| Crystal | System | Theory | Remark | Result |
|---|---|---|---|---|
| polar o-phase (Pca21) Hf0.5Zr0.5O2 (011) film with 8 layers of metal ions and vacuum on both sides | polar c axis, layer-by-layer Hf/Zr ordering, 3 adsorbed NH3 per face per 37 Å² surface unit cell | PBEsol on r2SCAN+rVV10 geometries | not checked against measurements; some molecules are loosely bound and turn easily; sensitive to the arrangement of H | vacuum level step across the film (positive-polarization side minus negative-polarization side) -0.77 eV |
| polar o-phase (Pca21) HfO2 (111) film with 5 layers of metal ions and vacuum on both sides | polar axis along c, 1 HF adsorbed on each surface per 45 Å² cell | r2SCAN+rVV10 | not checked against measurements; sensitive to the arrangement of H | vacuum level step across the film (positive-polarization side minus negative-polarization side) -2.20 eV; change in ionization potential relative to the bare film (from the bulk VBM, averaged over both surfaces) 0.34 eV |
| polar o-phase (Pca21) ZrO2 (001) film with 6 layers of metal ions and vacuum on both sides | polar axis c, in-plane lattice relaxed, with areas as cut, with 1 × (OH⁻ added on the positive face and H⁺ added on the negative face) per 27 Å² cell | LDA on r2SCAN+rVV10 geometries | not checked against measurements; sensitive to the arrangement of H | vacuum level step across the film (positive-polarization side minus negative-polarization side) 0.03 eV |